Computed values

1. tantalum selenide (TaSe5) in Cmcm, orthorhombic: r2SCAN+rVV10 principal component of the electric field gradient at the tantalum site 6.30 ×10²¹ V/m², Ta-site field-gradient asymmetry parameter 0.86, absolute value of the nuclear quadrupole coupling constant of tantalum 483 MHz, highest nuclear quadrupole resonance frequency of tantalum 95.1 MHz
2. CsPu2F8 in C2/m: r2SCAN+U principal component of the electric field gradient at the cesium site -1.12 ×10²¹ V/m², Cs-site field-gradient asymmetry parameter 0.05, absolute value of the nuclear quadrupole coupling constant of cesium 0.093 MHz, highest nuclear quadrupole resonance frequency of cesium 0.020 MHz
3. CdSeO4 in Pmn2_1, orthorhombic: r2SCAN principal component of the electric field gradient at the cadmium site 7.52 ×10²¹ V/m², Cd-site field-gradient asymmetry parameter 0.26, principal component of the electric field gradient at the selenium site -3.18 ×10²¹ V/m², Se-site field-gradient asymmetry parameter 0.11
4. Na2HfSi2O7 in P-1, triclinic: r2SCAN principal component of the electric field gradient at the hafnium site -8.82 ×10²¹ V/m², Hf-site field-gradient asymmetry parameter 0.98, absolute value of the nuclear quadrupole coupling constant of hafnium 719 MHz, highest nuclear quadrupole resonance frequency of hafnium 138 MHz